Simulation summary

In2AlAs2Sb (No. 164) was studied in HSE06 hybrid DFT, where its formation energy from the elements equals -0.10 eV per atom. NbW2S3Se3 (No. 156) was studied in RPA@r2SCAN, where its formation energy from the elements equals -0.87 eV per atom. C3H5Br5NNb (Pna21) was studied in HSE06+D3(BJ), where its formation energy from the elements equals -0.52 eV per atom. Within r2SCAN meta-GGA, Pb5STe4 (No. 44) is found to have a formation energy from the elements of -0.52 eV per atom. GaAl4N2As3 (No. 119) was studied in WC (remark: doubtful: it includes the strain energy of another functional's geometry), where its formation energy from the elements equals -0.51 eV per atom. intermetallic Ti3Ni2Cu (No. 164) was studied in DFT-LDA (remark: doubtful: it includes the strain energy of another functional's geometry), where its formation energy from the elements equals -0.26 eV per atom. Within DFT (PBEsol), intermetallic RhPt3 (No. 129) is found to have a formation energy from the elements of -0.01 eV per atom. strontium manganese oxide (Sr5Mn5O13) (No. 83) was studied in DFT (PBEsol) (remark: not the ground state), where its formation energy from the elements equals -2.34 eV per atom. calcium lithium phosphide (CaLi4P2) (No. 65) was studied in DFT-LDA (remark: doubtful: it includes the strain energy of another functional's geometry), where its formation energy from the elements equals -0.65 eV per atom. tin telluride (No. 194) was studied in RPA@r2SCAN, where its formation energy from the elements equals -0.20 eV per atom. As measured, SnTe (Fm-3m) has a formation enthalpy of -15.04 kcal/mol. Within DFT (PBEsol), yttrium nitride (Y2N3) (No. 164) is found to have a formation energy from the elements of -0.57 eV per atom. Ti4C3Sn (No. 166) was studied in DFT (PBEsol), where its formation energy from the elements equals -0.87 eV per atom. intermetallic LiHfRhPb (No. 216) was studied in rVV10, where its formation energy from the elements equals -0.40 eV per atom. calcium scandium oxide (Ca2Sc2O5) (No. 123) was studied in DFT-LDA (remark: doubtful: it includes the strain energy of another functional's geometry), where its formation energy from the elements equals -3.43 eV per atom. Within DFT (PBEsol), SrNiIrSn2 (P4/nmm) is found to have a formation energy from the elements of -0.45 eV per atom. Within r2SCAN+D3(BJ)-ATM, hafnium titanium carbide (HfTi5C4) (No. 156) is found to have a formation energy from the elements of -0.85 eV per atom. Within r2SCAN meta-GGA, Cd7ZnS7Se (No. 160) is found to have a formation energy from the elements of -0.80 eV per atom. Within DFT (PBEsol), scandium niobium oxide (ScNb2O6) (No. 2) is found to have a formation energy from the elements of -2.98 eV per atom. Within DFT-LDA, KYHfTiO6 (No. 216) is found to have a formation energy from the elements of -3.37 eV per atom. tin zirconium lead oxide (Sn2ZrPbO6) (No. 99) was studied in DFT (PBEsol), where its formation energy from the elements equals -2.00 eV per atom. Within DFT (PBEsol), Cd4ZnSe5 (I-4) is found to have a formation energy from the elements of -0.58 eV per atom. Within WC, YPd2Zn (Pmma) (remark: doubtful: it includes the strain energy of another functional's geometry) is found to have a formation energy from the elements of -0.67 eV per atom. Within HSE06 hybrid DFT, lead cadmium sulfide (Pb4CdS5) (No. 71) is found to have a formation energy from the elements of -0.55 eV per atom. Within HSE06 hybrid DFT, strontium lanthanum indium oxide (SrLaInO4) (No. 107) (remark: doubtful: it includes the strain energy of another functional's geometry) is found to have a formation energy from the elements of -2.61 eV per atom. Within PET-OMat-S+D3(BJ) (machine-learned potential), Cu2B2SSe3 (No. 1) is found to have a formation energy from the elements of -0.18 eV per atom. Within DFT (PBEsol), LiBa4TaNb2O12 (No. 139) is found to have a formation energy from the elements of -2.97 eV per atom. NbCo3Zn2 (P4/mmm) was studied in PET-OMat-S (machine-learned potential), where its formation energy from the elements equals -0.06 eV per atom. Within WC, Hf2OF5 (Immm) is found to have a formation energy from the elements of -3.69 eV per atom. yttrium lutetium phosphide (YLuP) (No. 129) was studied in PET-OMAD-S (machine-learned potential), where its formation energy from the elements equals -0.98 eV per atom. Within MS1, Hf2V2SiGe (No. 63) (remark: doubtful: it includes the strain energy of another functional's geometry) is found to have a formation energy from the elements of -0.68 eV per atom. lutetium niobium nitride (LuNbN2) (No. 194) was studied in PET-OMAD-S (machine-learned potential), where its formation energy from the elements equals -1.62 eV per atom. Within DFT (PBEsol), zinc actinium oxide (ZnAc2O4) (No. 139) is found to have a formation energy from the elements of -2.84 eV per atom.